First-principles data

formula	space group	system	method	remark	result
Sc2TlInSe4	P2/m	-	DFT-PBEsol	doubtful: the gap is so narrow that the bands may be crossed or inverted	theoretical Eg^dir 0.035 eV
monoclinic C6H9N3S2	P21, #4	-	GW (G0W0 from r2SCAN)	-	theoretical Eg^dir 3.867 eV
monoclinic C7H8N4S	P21, #4	at 1 GPa	HSE06+D3	-	theoretical Eg^dir 3.826 eV; hole eff. mass (directional harmonic avg.) 3.187 m_0
tetragonal CI4	I-42m, #121	+0.8% uniaxial strain along [110]	HSE06+D3	-	theoretical Eg^dir 2.153 eV
monoclinic SnCdAg2TeS2Se	Cm, #8	-1.2% uniaxial strain along [010]	hybrid DFT (HSE06)	-	theoretical Eg^dir 0.769 eV; strain energy 0.630 meV per atom; uniaxial stress (tension positive) -0.569 GPa
Ga4Al4Sb5As3	P3m1	-	r2SCAN0	-	theoretical Eg^dir 1.036 eV
orthorhombic BaSiO3	-	-3.6% biaxial strain in the (100) plane	M05	-	theoretical Eg^dir 7.984 eV
C3H12AlN	R3m	+3.6% biaxial strain in the (11-20) plane, other dimensions held	DD-r2SCANH	-	theoretical Eg^dir 9.185 eV